Simulation summary

Within r2SCAN+rVV10, Cs₂HfO₃ (Cmcm, orthorhombic) is found to have a density of 5.44 g/cm³, an energy above competing phases of 109 meV/atom and a cohesive energy of 5.45 eV/atom.
Bi₂AlSe₂BrCl₄ (P1̄, triclinic) was studied in r2SCAN+rVV10, where its density equals 4.94 g/cm³, its energy above competing phases equals -3 meV/atom and its cohesive energy equals 3.28 eV/atom.
Within r2SCAN+rVV10, La₃Ga (Pm3̄m, cubic) is found to have a volume of 29.4 Å³ per atom.
Within r2SCAN meta-GGA, BiSI (Pmmn, orthorhombic) is found to have an electron mass in the lightest direction of 0.09 mₑ, an electron mass in the heaviest direction of 3.37 mₑ, a density-of-states mass of the electrons of 1.44 mₑ, an electrons' distance to the next band at their edge of 0.00 eV, an electrons' least distance to the next band, among the states near their edge of 0.00 eV and a hole mass in the lightest direction of 0.22 mₑ.